First-principles data

Crystal  Symmetry  Case  Theory  Remark  Result
vapor-phase SiH$_{2}$ insertion into a bond of SiBr$_{4}$ producing SiH$_{2}$BrSiBr$_{3}$  -  -  ωB97X-D3(BJ)  -  Si···Br distance for the cleaved bond in the product 3.62 Å; Mayer bond order between the formerly bonded Si and Br atoms in the product 0.03; Si-Si distance (new bond in the product) 2.31 Å; Si-Si Mayer bond order (new bond in the product) 0.92; new Si–Br bond length in the product 2.21 Å; Si-Br Mayer BO (bond formed, product) 1.14
monoclinic P21/c HfO$_{2}$ with 3.12% cation-site Be doping and 1.56% of O sites vacant for charge compensation  -  relaxed lattice parameters and positions (zero stress), one Hf$_{31}$BeO$_{63}$ SQS, no configurational averaging  DFT-PBEsol  -  mean static dielectric constant at fixed strain 17.9; lowest principal low-frequency permittivity at constant strain, electronic plus ionic 14.8; intermediate principal static dielectric constant at constant strain 18.8; highest principal component of the static clamped-strain permittivity 20.0
pristine Pt(111)  -  reaction MoO2Cl2 → MoO2Cl* + Cl*, 1.07 nm² of surface per supercell  optB88-vdW//r2SCAN+rVV10  not checked against measurements; its electronic state is in doubt  reaction energy with the products still adsorbed, referenced to the separated reactants -1.30 eV
planar-constrained hexagonal h-AlN with 16.7% of the cations replaced by La  -  epitaxially strained to the (0001) plane of the wurtzite phase at +1% biaxial strain, single Al$_{40}$La$_{8}$N$_{48}$ SQS  r2SCAN+rVV10  -  V per cation 23.29 Å^3; c/a axial ratio 1.528; average biaxial film stress σ$_{f}$ (compressive negative) -11.6 GPa
α-quartz GeO$_{2}$  -  vacancy-H pair (v$_{\mathrm{Ge}}$–H$_{\mathrm{i}}$), lowest-energy structure taken separately for each charge  DD-r2SCAN  the supercell may bias an open shell's anisotropy; not checked against measurements  minimum principal component of the elastic dipole tensor for q = 0 (positive = expansive) -11.2 eV; intermediate eigenvalue of the elastic dipole tensor in charge state 0 (positive for lattice expansion) -2.4 eV; P$_{1}$ in the 0 charge state (elastic dipole principal values ordered P$_{1}$ ≥ P$_{2}$ ≥ P$_{3}$, positive for dilatation of the crystal) 7.1 eV
In-Ta co-doped Pbcn Hf$_{0.5}$Zr$_{0.5}$O$_{2}$ (6.25 cat.% In, 6.25 cat.% Ta)  -  relaxed lattice parameters and positions (zero stress), one Hf$_{14}$Zr$_{14}$In$_{2}$Ta$_{2}$O$_{64}$ SQS, no configurational averaging  DFT (LDA)  not checked against measurements  shortest lattice parameter of the pseudocubic cell 4.930 Å; intermediate axis length of the pseudocubic unit cell 5.132 Å; longest pseudocubic axis 5.595 Å
an O vacancy near the interface of amorphous HfO2 on amorphous InGa3Zn2O8  -  0.7 Å into the amorphous InGa3Zn2O8 from interface 2, total charge +2, reaction: H in the O vacancy + H on a nearby anion → the vacancy + H2  DFT (r2SCAN)  one path at one site in one model; the reactants have a lower arrangement; the start differs between HSE06 and r2SCAN; only H's modes are counted; not checked against measurements  forward-barrier shift from zero-point motion with hydrogen -0.116 eV; ZPE correction to the forward barrier (D) -0.082 eV; ZPE(transition state) − ZPE(final state) for hydrogen -0.062 eV; zero-point energy correction to the reverse barrier for deuterium -0.044 eV; zero-point energy correction to the reaction energy, with hydrogen -0.054 eV; ΔZPE of reaction for D -0.038 eV
V_O-2H complex in a-InGaO with In:Ga = 3:1  -  site mean  DD-PBE0  a learned potential made the glass; not checked against measurements; only 4 of 8 sites gave a value; a larger cell would probably lower r2SCAN's barrier at most sites  minimum elementary-step reaction barrier from two metal-coordinated H to H$_{2}$ (defect charge 0) 1.27 eV
amorphous indium-zinc oxide (1:1 In:Zn)  -  O atom (bonded to 3 In and 1 Zn; 3.27 Å from the defect) at interstitial H (charge -1; as H on metal; nearest metals Zn at 1.7 Å, In at 1.8 Å, Zn at 2.7 Å, Zn at 2.8 Å and Zn at 2.8 Å)  HSE06 on r2SCAN geometries  such values missed their lab check; a learned potential made the glass; usually not the lowest form at this charge  C_Q(¹⁷O) -2.72 MHz
free pair of neutral beryllium and arsenic atoms  -  lowest-energy electronic solution found, head-on encounter, energy as E$_{CM}$  scalar-relativistic Hartree-Fock  not checked against measurements  internuclear separation at closest approach for E = 1000 eV 0.3126 Å; internuclear separation at closest approach for E = 3000 eV 0.1879 Å
zinc-blende GaSb  F-43m  F on Sb's site, neutral, F relaxed off the site, like an interstitial beside a vacancy  DFT-PBEsol  from a small supercell, whose images affect the defect strongly  fluorine–gallium separation (2 closest Ga atoms neighbouring F or its initial position) 2.06 Å; 3rd shortest F–Ga distance, counting neighbors of F and of its unrelaxed position 3.16 Å; d(F–Ga) for the 4th closest Ga atom among the neighbours of F and of its initial site 3.18 Å
2,4-dimethyl-1,3-pentadiene adsorbed on hydroxylated α-Al2O3(0001), with 15.3 bridging OH per nm²  -  intact molecule, surface coverage 0.73 nm^-2  r2SCAN+rVV10  -  q$_{ads}$ (Bader, net) 0.03 e; vacuum-level change caused by the adsorbate -0.07 eV